Computed values

When Mo(CO)6 adsorption on Si(100)-2×1 with a single F on each atom of every dimer (coverage 0.85 per nm², intact) is calculated with r²SCAN+rVV10, the smallest interatomic distance between non-bonded adsorbate O and surface Si atoms is 3.00 Å, the largest-magnitude change in Mo-C bond length on adsorption (signed) is -0.053 Å and the largest-magnitude change in C-O bond length on adsorption (signed) is 0.012 Å.